Calculated properties

crystal; symmetry; case; method; remark; VBM depth below vacuum [eV]
In₃GaSe₄; Pm; free-standing 2D crystal, number of layers: 1; r2SCAN+D3(BJ); doubtful; 6.25
RbTiSe2; C2/c; (001) surface, 8.3 Å film; r2SCAN+rVV10; -; 4.34
HfSeH₂; R3̄m; free-standing 2D crystal, number of layers: 3; r2SCAN+D3(BJ); -; 5.76
MgHg₃Te₄; R3m; (112̄0) facet, 9.2 Å thick film; HSE06; -; 5.57
K₂S₃; Cmc2₁; (100) facet, 7.2 Å thick film; r2SCAN; -; 4.83
Cd₃S₂Te; P3m1; (112̄0) facet, 10.7 Å thick film; PBEsol; -; 5.43
CdMn₂Br₆; C2/m; free-standing 2D crystal, number of layers: 1; HSE06; -; 7.37
KTaO3; R-3; (11-20) surface, 10.9 Å film; r2SCAN+SOC; -; 6.78
NaH; Fm-3m; (001) surface, 11.9 Å film; PBEsol; -; 4.14
MnTa₂F₁₂; -; free-standing 2D crystal; optB88-vdW; -; 7.28
Ga₂Al₃P₃Sb₂; Imm2; (010) facet, 10.1 Å thick film; HSEsol; -; 5.15
In₃Ga₂As₃Sb₂; Imm2; (100) facet, 4.3 Å thick film; SOGGA; -; 4.67
anticotunnite Li₂S; -; (010) facet, 3.8 Å thick film; rSCAN; -; 4.57
double perovskite In₂MnNiO₆; -; (010) facet, 8.0 Å thick film; PBEsol+U; -; 6.28
ReSeTe; -; neutral tellurium-on-selenium antisite (site 2 of 2) in a sheet, 36-atom host supercell; PBEsol; doubtful; 4.85
GeSc₂Te₄; I4̄m2; (100) facet, 8.7 Å thick film; rSCAN; -; 4.91
Cs₂PtHgBr₆; I4/mmm; (100) facet, 3.9 Å thick film; r2SCAN; -; 5.59
MgLa₂MnO₆; R3̄; (112̄0) facet, 5.5 Å thick film; r2SCAN+rVV10; -; 5.83
InCu3O2; Cmce; (110) surface, 4.6 Å film; N12; -; 4.42
Lu₂Zr₂O₇; C2/m; (110) facet, 10.9 Å thick film; r2SCAN+D3(BJ)-ATM; -; 6.85
Bi₃PS₃; P2₁/m; (010) facet, 8.1 Å thick film; PBEsol+D3(BJ); -; 4.97
CdSnWO6; P42nm; (100) surface, 9.7 Å film; r2SCAN; -; 7.84
ScBr₃; -; tellurium at the bromine position in a sheet, substituted fraction x = 1/24; PBEsol; -; 6.30
tetragonal YOCl; P4/nmm; (100) surface, 9.7 Å film; optB88-vdW; -; 6.03